Simulation summary

A neutral La monovacancy (VLa) (site 4 of 5) in La12AgAl3 [P4/mmm] (32-atom cell, from the pure elements) was studied in HSE06 (remark: doubtful: it includes the strain energy of another functional's geometry), where its E_form equals 0.6 eV.

Within SG4, a neutral Sr monovacancy (VSr) in SrNiGe3 [I4mm] (25-atom cell, from the pure elements) (remark: doubtful: it includes the strain energy of another functional's geometry) is found to have an E_form of 3.5 eV.